Calculated properties

Zr₂C [R3̄m] / DFT-PBEsol / density of states within about 0.2 eV of the Fermi level 0.494 states/eV per atom / mean Fermi velocity 3.946 10⁵ m/s
BaHfAl₄ [F4̄3m], +2% biaxial strain in the (111) plane, other dimensions held / DFT-PBE / density of states within about 0.2 eV of the Fermi level 0.739 states/eV per atom / mean in-plane stress, positive in tension 2.748 GPa
GeSb2Se4 [R-3m], +1.5% biaxial strain in the (0001) plane / DFT-PBE / density of states within about 0.2 eV of the Fermi level 0.308 states/eV per atom
TaTiSiGe [Pm] / DFT-PBE / density of states within about 0.2 eV of the Fermi level 0.537 states/eV per atom
SnZn₃O₄ [P4/mmm] / DFT-PBEsol / density of states within about 0.2 eV of the Fermi level 0.099 states/eV per atom
Pb₂FeSe₂Te [P3m1] / vdW-DF-cx / density of states within about 0.2 eV of the Fermi level 0.787 states/eV per atom / spin polarisation near the Fermi level -93.49 % / largest spin moment on one atom 3.337 μB
TaNb2P3 [P-3m1] / DFT-PBE / density of states within about 0.2 eV of the Fermi level 0.690 states/eV per atom
HfZrTi₂Si₄ [Pmmm] / DFT-PBE / density of states within about 0.2 eV of the Fermi level 0.526 states/eV per atom